{"compound": "MgTa2O6", "space_group": "P42/mnm", "system": "Ge substituting for O (site 1 of 2), 1 in 24", "method": "DFT-HSE06", "unit cell dimension a [Å]": 4.776, "c-axis lattice parameter [Å]": 9.362, "⟨d⟩ from the doped site to its 3 NNs [Å]": 2.587, "change in average atomic volume [%]": 4.211}